DFT results

Task: estimate the r2SCAN meta-GGA result for a pair made of a zirconium dopant on a gallium site and a gallium-site vacancy in beta-Ga₂O₃ (C2/m) (occupying the Ga(4 O, mean 1.84 Å) and Ga(6 O, mean 2.00 Å) sites, net magnetization 1 μB in charge state -1 and 0 μB in charge state -2, metastable configuration in charge states -1 and -2) (remark: one charge is never the lowest (negative U); such barriers missed their lab check, and real ones can be far lower).
Answer: classical barrier for electron capture at charge state -1 (configuration-coordinate diagram) 0.08 eV and Marcus-theory energy barrier to electron capture, initial charge -1 0.16 eV

Q: What does HISS give for a gold dopant on a gallium site in CuAu-type InGaAs₂ (N↑ − N↓ equivalent to 0 μB at q = 0 and 1 μB at q = -1) (remark: the spin is unsure; such barriers missed their lab check, and real ones can be far lower)?
A: The classical barrier for electron capture at charge state 0 (configuration-coordinate diagram) is 0.57 eV, the Marcus-theory energy barrier to electron capture, initial charge 0 is 0.65 eV and the Marcus barrier for hole capture in charge state -1 is 0.17 eV.

Q: What does r2SCAN meta-GGA give for a pair made of an oxygen-site vacancy and a hydrogen interstitial defect in HfZrO₄ (Pc) (O position, neighbour shell 2 Hf + 1 Zr averaging 2.11 Å, spin moment 1 μB at q = +2, 0 μB at q = +1, metastable at q = +1) (remark: one charge is never the lowest (negative U); the pair isn't bound at some charges; the host also self-traps holes; such barriers missed their lab check, and real ones can be far lower)?
A: The ΔE_b for hole capture, q = +1 (classical, from potential energy curves along the configuration coordinate) is 1.67 eV and the Marcus barrier for hole capture in charge state +1 is 1.91 eV.

Task: estimate the r2SCAN meta-GGA result for a pair made of an oxygen dopant on a nitrogen site and a nitrogen-site vacancy in beta-Si₃N₄ (N sites with 3 Si ligands, mean bond length 1.73 Å, and 3 Si ligands, mean bond length 1.74 Å, net spin moment 1 μB when the charge is +1 and 0 μB when it is 0) (remark: one charge is never the lowest (negative U); from an extrapolated curve; such barriers missed their lab check, and real ones can be far lower).
Answer: ΔE_b for hole capture, q = 0 (classical, from potential energy curves along the configuration coordinate) 0.02 eV

Task: estimate the DD-r²SCAN result for a pair made of a tellurium dopant on an arsenic site and a gallium-site vacancy in GaAs (N↑ − N↓ equivalent to 1 μB at q = -1 and 0 μB at q = -2) (remark: from an extrapolated curve; such barriers missed their lab check, and real ones can be far lower).
Answer: classical barrier for electron capture at charge state -1 (configuration-coordinate diagram) 0.21 eV, Marcus-theory energy barrier to electron capture, initial charge -1 0.51 eV and Marcus barrier for hole capture in charge state -2 0.15 eV

Task: estimate the HISS result for a copper dopant on a hafnium site in HfSiO₄ (I4₁/amd) (N↑ − N↓ equivalent to 3 μB at q = 0 and 2 μB at q = -1) (remark: the same atoms are lower as another defect; the spin is unsure; a lower electronic state was found; the carrier moves to other atoms on the way, and a lower barrier may exist; such barriers missed their lab check, and real ones can be far lower).
Answer: ΔE_b for hole capture, q = -1 (classical, from potential energy curves along the configuration coordinate) 0.04 eV and Marcus barrier for hole capture in charge state -1 0.00 eV

Q: What does r2SCAN meta-GGA give for a bismuth dopant on an aluminum site in sapphire (Al₂O₃) (N↑ − N↓ equivalent to 0 μB at q = +2 and 1 μB at q = +1) (remark: such barriers missed their lab check, and real ones can be far lower)?
A: The ΔE_b for hole capture, q = +1 (classical, from potential energy curves along the configuration coordinate) is 0.06 eV and the Marcus barrier for hole capture in charge state +1 is 0.02 eV.

Task: estimate the DD-r²SCAN result for a phosphorus dopant on a nitrogen site in AlN (N↑ − N↓ equivalent to 1 μB at q = +3 and 0 μB at q = +2) (remark: the same atoms are lower as another defect; such barriers missed their lab check, and real ones can be far lower).
Answer: ΔE_b for hole capture, q = +2 (classical, from potential energy curves along the configuration coordinate) 0.00 eV and Marcus barrier for hole capture in charge state +2 0.01 eV

Q: What does HISS give for a pair made of a zinc dopant on an indium site and a hydrogen interstitial defect in bixbyite In₂O₃ (Ia3̄) (In site type: 6 × O at mean 2.19 Å, spin polarization 1 μB at q = +1 and 0 μB at q = 0, metastable minimum used for q = +1) (remark: the carrier changes its orbital on the way; the host also self-traps holes; from an extrapolated curve; such barriers missed their lab check, and real ones can be far lower)?
A: The ΔE_b for hole capture, q = 0 (classical, from potential energy curves along the configuration coordinate) is 0.04 eV.

Task: estimate the HSE06 hybrid DFT result for an iron dopant on a magnesium site in MgO (N↑ − N↓ equivalent to 5 μB at q = +1 and 4 μB at q = 0) (remark: the carrier changes its orbital on the way; from an extrapolated curve; such barriers missed their lab check, and real ones can be far lower).
Answer: classical barrier for electron capture at charge state +1 (configuration-coordinate diagram) 1.12 eV

Task: estimate the HISS result for a pair made of a lithium dopant on a zinc site and a lithium dopant on a zinc site in InGaZnO₄ (P2/m) (ordered cations, spin moment of 1 μB in the -1 charge state and 0 μB in the -2 charge state) (remark: the pair isn't bound at some charges; the carrier changes its orbital on the way; such barriers missed their lab check, and real ones can be far lower).
Answer: classical barrier for electron capture at charge state -1 (configuration-coordinate diagram) 0.04 eV, Marcus-theory energy barrier to electron capture, initial charge -1 0.03 eV and Marcus barrier for hole capture in charge state -2 0.00 eV

Q: What does DD-r²SCAN give for a pair made of a fluorine dopant on an oxygen site and a zinc-site vacancy in ZnO (N↑ − N↓ equivalent to 2 μB at q = +1 and 1 μB at q = 0) (remark: the carrier changes its orbital on the way; from an extrapolated curve; such barriers missed their lab check, and real ones can be far lower)?
A: The classical barrier for electron capture at charge state +1 (configuration-coordinate diagram) is 0.53 eV and the ΔE_b for hole capture, q = 0 (classical, from potential energy curves along the configuration coordinate) is 0.00 eV.